Within r2SCAN molecular dynamics, the recoil ejection of F from the surface of initially bare amorphous HfO$_2$ surface with O replaced by 2 F (0.8 per nm²) (T = 0 K, cell area A = 1.19 nm², E$_{recoil}$ = 9.467 eV, outward and ⊥ surface, F bound to 2 substrate Hf atoms, height −0.57 Å relative to the topmost atom, single trajectory) (remark: the fragment may still share charge with the slab where its flight was stopped; a learned potential made the glass) is found to have a normal kinetic energy of the F atom at 50.77 fs of 2.50 eV and a normal kinetic energy of the F atom at 60.87 fs of 2.23 eV.

The band of the symmetric N-H stretch of NH2 bonded to Al and Hf (one mode per cell) at the reacting site before the step N-H* + N-Hf(NH2)3* → (N)2Hf(NH2)2* + NH3 (earlier: HfCl4 binds at N-H and loses Cl as HCl, then NH3 replaces the grafted group's Cl with NH2, releasing HCl (three times)) on AlN(10-10), with one NH2 on each top Al and one H on each top N (0.9 nm² cell) was studied in r2SCAN+rVV10, where its mean bond distance of the stretching bonds equals 1.019 Å and its bond-parallel Cartesian force constant k$_∥$ between the two bonded atoms equals 39.3 eV/Å².

Within DFT-r2SCAN, an O atom (neighbours In at 2.10 Å (which has 4 O), In at 2.11 Å (6 O), In at 2.12 Å (5 O), Zn at 2.49 Å (5 O); 3.54 Å from the defect) at an O vacancy holding one H (charge 0; as H on metal; the missing O was bonded to 2 In and 1 Ga; nearest metals In at 2.1 Å, Ga at 2.2 Å, In at 2.4 Å, Zn at 3.8 Å and In at 3.9 Å) in amorphous In-Ga-Zn oxide (In:Ga:Zn = 10:1:1) (remark: a learned potential made the glass; it may ionize in a larger cell; this form is never the stable one in HSE06) is found to have an integrated s spin density within the atom's PAW sphere of 0.005 electrons and a p contribution to the atom's net spin in its projector augmented-wave (PAW) sphere of 0.062 electrons.

Interstitial H (charge -1; 2.0 Å into the amorphous ZrO2 from the interface; nearest its centre are H at 0.0 Å, Zr at 2.0 Å and Zr at 2.0 Å) in a stack of amorphous ZrO2 on amorphous Al2O3 was studied in PBEsol on HSE06 geometries (remark: atoms' shifts narrowly missed their lab check; one small model of the interface), where its defect-induced Al 2p BE shift in the initial-state approximation (one atom, 2.5 Å from the defect center) equals -0.06 eV, its defect-induced O 1s BE shift in the initial-state approximation (one atom, 2.6 Å from the defect center) equals -0.06 eV, its defect-induced O 1s BE shift in the initial-state approximation (one atom, 2.7 Å from the defect center) equals -0.08 eV, its defect-induced O 1s BE shift in the initial-state approximation (one atom, 3.3 Å from the defect center) equals -0.04 eV, its defect-induced ΔE$_B$(O 1s) (initial state, averaged over 2 atoms 3.4 Å from the defect center) equals -0.04 eV and its defect-induced O 1s BE shift in the initial-state approximation (one atom, 3.5 Å from the defect center) equals 0.04 eV.